Calculated properties

Compound & Symmetry & System & Theory & Remark & Surface energy [J/m²] \\
\hline
In$_3$Ga$_2$P$_4$Sb(11$\bar{2}$0) & R3m & 6.2 Å thick & PET-OMAD-S (machine-learned potential) & - & 0.60 \\
intermetallic LaNi$_2$Al$_5$(010) & Immm & 10.5 Å thick & HSE06 & doubtful: it includes the strain energy of another functional's geometry & 1.69 \\
barium tin chloride Ba$_3$SnCl$_2$ & Immm & (001) surface plane, 13.7 Å thick & r2SCAN & - & 0.20 \\
Nb7Ir6 & R-3m & (10-11) surface, 13.4 Å film & HSE06 & doubtful: it includes the strain energy of another functional's geometry & 2.92 \\
palladium selenide Pd$_5$Se$_4$ & P2$_1$/c & (010) surface plane, 9.2 Å thick & HSE06 & doubtful: it includes the strain energy of another functional's geometry & 0.80 \\
SrAu3Sn2 & C2/m & (001) surface, 13.2 Å film & PET-MAD-S 1.6 (machine-learned potential) & - & 0.64 \\
ZnGaNO(010) & Pmc2$_1$ & 11.2 Å thick & LDA & doubtful: it includes the strain energy of another functional's geometry & 1.59 \\
Pb$_4$SSe$_2$Te(11$\bar{2}$0) & R3m & 8.7 Å thick & PBEsol & - & 0.34 \\